Computed values

N on O's site in amorphous Ga-Zn oxide (Ga:Zn = 2:1), at an O site originally bonded to Ga at 1.84 Å, Ga at 1.86 Å, Ga at 1.89 Å; HSE06 (remark: a learned potential made the glass; not checked against measurements, and a related check on crystals missed; one site in one model); (+1/-1) CTL above the VBM: 1.54 eV
hexagonal La2O3 (space group P-3m1), zinc atom occupying a lanthanum lattice site (Zn_La), total magnetic moment 1 μB for q = -2 and 0 μB for q = -3; DD-r²SCAN (remark: one charge is never the lowest (negative U)); (-2/-3) CTL above the VBM: 4.94 eV; (-2/-3) CTL below the CBM: 1.09 eV
wurtzite GaN (space group P63mc), copper atom occupying a gallium lattice site (Cu_Ga), total magnetic moment 3 μB for q = +1 and 2 μB for q = 0; HISS (remark: this method missed its lab check); (+1/0) CTL above the VBM: 0.46 eV; (+1/0) CTL below the CBM: 3.60 eV
α-quartz SiO2 (space group P3221), sulfur atom occupying an oxygen lattice site (S_O), total magnetic moment 1 μB for q = +1 and 0 μB for q = 0; r2SCAN (remark: this method missed its lab check); (+1/0) CTL above the VBM: 0.79 eV; (+1/0) CTL below the CBM: 5.82 eV
Cl on S's site in free-standing monolayer WS2 (2H) under 4% biaxial tension; dielectric-dependent range-separated hybrid r²SCAN (remark: a shallow level, mostly set by the cell's size; depends on the cell's size; such values missed their lab check); (+1/0) CTL above the VBM: 1.13 eV; (+1/0) CTL below the CBM: 0.77 eV; charge-state transition energy E(+1/0) on the absolute vacuum scale: -5.03 eV
Si-I, interstitial ruthenium atom (Ru_i), charge-state-specific ground-state geometry; DD-r²SCAN (remark: the spin is unsure); (+1/0) CTL above the VBM: 0.07 eV; pressure dependence of the (+1/0) level above EV, d(ET − EV)/dP: 1 meV/GPa; pressure coefficient of EC − ε(+1/0): -18 meV/GPa; vs expt.: Si (Fd-3m): defect level above the valence band = 0.26 eV (single crystal, for Ru, donor, interstitial, DLTS)
hafnium zirconium oxide (HfZrO4) (space group Cmmm), interstitial carbon atom (C_i); HSE06 (remark: a lower state may be missing; the host's gap may be too narrow; this method missed its lab check); (+4/-2) CTL above the VBM: 3.36 eV; (+4/-2) CTL below the CBM: 1.95 eV
gold atom replacing platinum in a free-standing 1T-PtSe2 monolayer; HSE06 (remark: such values missed their lab check); (+1/0) CTL above the VBM: 0.52 eV; (+1/0) CTL below the CBM: 1.46 eV; charge-state transition energy E(+1/0) on the absolute vacuum scale: -5.61 eV; (0/-1) CTL above the VBM: 1.34 eV; (0/-1) CTL below the CBM: 0.63 eV; charge-state transition energy E(0/-1) on the absolute vacuum scale: -4.79 eV
an adatom of S on free-standing monolayer 1T-ZrS2; dielectric-dependent range-separated hybrid r²SCAN (remark: one charge is never the lowest in HSE06 (negative U); such values missed their lab check); (+2/+1) CTL above the VBM: 0.79 eV; (+2/+1) CTL below the CBM: 2.06 eV; charge-state transition energy E(+2/+1) on the absolute vacuum scale: -6.71 eV; (+1/0) CTL above the VBM: 0.54 eV; (+1/0) CTL below the CBM: 2.32 eV; charge-state transition energy E(+1/0) on the absolute vacuum scale: -6.97 eV
monoclinic HfO2, tungsten–hydrogen complex (W_Hf–H_i), charge-state-specific ground-state geometry; HSE06 (remark: not checked against measurements); (0/-1) CTL above the VBM: 4.67 eV; pressure dependence of the (0/-1) level above EV, d(ET − EV)/dP: 35 meV/GPa; pressure coefficient of EC − ε(0/-1): -34 meV/GPa
interstitial Co in amorphous SiO2, average of the lowest-energy sites of the cells; PBEsol on r²SCAN geometries (remark: not checked against measurements; a learned potential made the glass; charge or spin leaves the guest in some cells; inside a band); (+3/+2) CTL above the VBM: -1.12 eV
InAl7N8 (space group Cm), interstitial Cr, an ordered alloy; HSE06 (remark: a lower state may be missing; less sure for a partly filled d or f shell; the host's gap may be too narrow; this method missed its lab check); (+3/+2) CTL above the VBM: 1.85 eV; (+3/+2) CTL below the CBM: 2.70 eV; (+2/+1) CTL above the VBM: 2.80 eV; (+2/+1) CTL below the CBM: 1.75 eV
O_i in amorphous InGaZnO4, at a site where it rests at charge 0 as a peroxide ion, with O bonded to Ga at 1.94 Å, Ga at 2.32 Å, and O bonded to Ga at 1.89 Å, Zn at 2.27 Å, Zn at 2.36 Å; HSE06 (remark: a learned potential made the glass; not checked against measurements, and a related check on crystals missed; one site in one model); (0/-2) CTL above the VBM: 1.46 eV
zinc-blende SiGe (space group F-43m), Y on Si's site, an ordered alloy, in its lowest form at each charge; HSE06 (remark: not checked against measurements); (+1/0) CTL above the VBM: 0.14 eV; pressure dependence of the (+1/0) level above EV, d(ET − EV)/dP: 20 meV/GPa; pressure coefficient of EC − ε(+1/0): -37 meV/GPa
zirconium oxide (ZrO2) (space group P42/nmc), interstitial cobalt atom (Co_i); DD-RSH-CAM (remark: a lower state may be missing; less sure for a partly filled d or f shell; this method missed its lab check); (+5/+3) CTL above the VBM: 2.15 eV; (+5/+3) CTL below the CBM: 4.52 eV; (+3/+2) CTL above the VBM: 2.27 eV; (+3/+2) CTL below the CBM: 4.40 eV; (+2/+1) CTL above the VBM: 4.82 eV; (+2/+1) CTL below the CBM: 1.84 eV
zinc-blende GaP (space group F-43m), W on Ga's site, in its lowest form at each charge; DD-r²SCAN (remark: not checked against measurements); (0/-1) CTL above the VBM: 1.54 eV; pressure dependence of the (0/-1) level above EV, d(ET − EV)/dP: -7 meV/GPa; pressure coefficient of EC − ε(0/-1): -11 meV/GPa
one H adatom on unsupported puckered single-layer GeS; HSE06 (remark: such values missed their lab check); (+1/-1) CTL above the VBM: 1.44 eV; (+1/-1) CTL below the CBM: 1.02 eV; charge-state transition energy E(+1/-1) on the absolute vacuum scale: -4.16 eV
rutile TiO2 (space group P42/mnm), Ag on Ti's site, net spin 1 μB at charge -2 and 0 μB at charge -3; DD-r²SCAN (remark: depends on the cell's size); (-2/-3) CTL above the VBM: 1.87 eV; (-2/-3) CTL below the CBM: 1.60 eV
beta-Si3N4 (space group P63/m), zirconium atom occupying a silicon lattice site (Zr_Si), charge-state-specific ground-state geometry; r2SCAN (remark: not checked against measurements); (0/-1) CTL above the VBM: 3.85 eV; pressure dependence of the (0/-1) level above EV, d(ET − EV)/dP: 11 meV/GPa; pressure coefficient of EC − ε(0/-1): 4 meV/GPa
ZB InAs, chlorine atom occupying an arsenic lattice site (Cl_As); HSE06 + a hydrogenic model with r²SCAN's band mass (remark: spin-orbit coupling matters here, and is left out; this method missed its lab check); (+2/+1) CTL above the VBM: 0.41 eV; (+2/+1) CTL below the CBM: 0.01 eV; (+1/0) CTL above the VBM: 0.43 eV; (+1/0) CTL below the CBM: 0.00 eV
Si interstitial inside the layer of free-standing monolayer 2H-WSe2; HSE06 (remark: the carrier is lower when delocalised; the same atoms are lower as another defect; such values missed their lab check); (0/-1) CTL above the VBM: 2.42 eV; (0/-1) CTL below the CBM: -0.34 eV; charge-state transition energy E(0/-1) on the absolute vacuum scale: -3.06 eV
added indium atom in sp²-hybridized amorphous BN, average of the lowest-energy sites of the cells; r2SCAN (remark: not checked against measurements; the glass is a bond-switching model; charge or spin leaves the guest in some cells; inside a band); (+2/+1) CTL above the VBM: -0.54 eV
Y3Al5O12 garnet, interstitial tungsten atom (W_i); HSE06 (remark: a lower state may be missing; spin-orbit coupling matters here, and is left out; less sure for a partly filled d or f shell; the host's gap may be too narrow; this method missed its lab check); (+2/0) CTL above the VBM: 4.96 eV; (+2/0) CTL below the CBM: 1.33 eV
zinc-blende AlAs (space group F-43m), Sn on As's site; G0W0 from r²SCAN + r²SCAN relaxation energies (remark: not converged with the cell's size; not checked against measurements); (+1/0) CTL above the VBM: 0.46 eV; (0/-1) CTL above the VBM: 0.94 eV
adatom of S on the Se face of free-standing Janus 2H-WSSe monolayer; dielectric-dependent range-separated hybrid r²SCAN (remark: the same atoms are lower as another defect; such values missed their lab check); (0/-1) CTL above the VBM: 2.66 eV; (0/-1) CTL below the CBM: 0.11 eV; charge-state transition energy E(0/-1) on the absolute vacuum scale: -3.46 eV
interstitially incorporated Mo in H-containing amorphous SiOCN (11% H), average of the lowest-energy sites of the cells; PBEsol on r²SCAN geometries (remark: not checked against measurements; the glass is a bond-switching model; inside a band); (+3/+2) CTL above the VBM: -0.20 eV
cristobalite-like GeSe2 (space group I-42d), interstitial silicon atom (Si_i); G0W0 from r²SCAN + r²SCAN+rVV10 relaxation energies (remark: a lower state may be missing; not converged with the cell's size; not checked against measurements); (+2/+1) CTL above the VBM: 1.00 eV; (+1/0) CTL above the VBM: 1.20 eV; (0/-1) CTL above the VBM: 1.56 eV
β-Ga2O3 (space group C2/m), chromium atom occupying a gallium lattice site (Cr_Ga), charge-state-specific ground-state geometry; DD-r²SCAN (remark: not checked against measurements); (+1/0) CTL above the VBM: 1.53 eV; pressure dependence of the (+1/0) level above EV, d(ET − EV)/dP: 15 meV/GPa; pressure coefficient of EC − ε(+1/0): 30 meV/GPa
c-In2O3, interstitial arsenic atom (As_i); HSE06 + a hydrogenic model with r²SCAN's band mass (remark: a lower state may be missing; the host's gap may be too narrow; this method missed its lab check); (+3/+2) CTL above the VBM: 2.38 eV; (+3/+2) CTL below the CBM: 0.23 eV; (+2/+1) CTL above the VBM: 2.51 eV; (+2/+1) CTL below the CBM: 0.10 eV; (+1/0) CTL above the VBM: 2.58 eV; (+1/0) CTL below the CBM: 0.03 eV
3R-MoS2 (space group R3m), interstitial chlorine atom (Cl_i); DD-RSH-CAM (remark: a lower state may be missing; this method missed its lab check); (+1/-1) CTL above the VBM: 0.68 eV; (+1/-1) CTL below the CBM: 0.70 eV
diamond-cubic Ge (space group Fd-3m), vacancy–fluorine complex (V_Ge–F_i), total magnetic moment 0 μB for q = +1 and 1 μB for q = 0; HISS (remark: this method missed its lab check); (+1/0) CTL above the VBM: 0.20 eV; (+1/0) CTL below the CBM: 0.87 eV
CaF2 (space group Fm-3m), W on Ca's site; r²SCAN with HSE06 band edges (remark: spin-orbit coupling matters here, and is left out; less sure for a partly filled d or f shell; an unsure finite-size correction; the host's gap may be too narrow); (+3/+2) CTL above the VBM: 3.01 eV; (+3/+2) CTL below the CBM: 6.44 eV